Computed values

- α-cristobalite SiO2(101) surface with 4.9 single silanol groups per nm², band of the rock of CH3 bonded to N (mixed with the antisymmetric N-C stretch of CH3 bonded to N; the 3rd highest in wavenumber of 3 such; 6 modes per cell) at the reacting site after the step B-O-H* + Hf(NMe2)4 → B-O-Hf(NMe2)3* + HNMe2 (earlier: BCl3 binds at O-H and loses Cl as HCl, then H2O replaces the grafted group's Cl with OH, releasing HCl (twice)), in-plane cell area of 1.6 nm²: r2SCAN+rVV10 (remark: such values missed their lab check in r2SCAN+rVV10; the product may have lower forms) intensity-weighted band center in the harmonic approximation 1079 cm-1, harmonic vibrational frequency upon H-to-D isotopic substitution 830 cm-1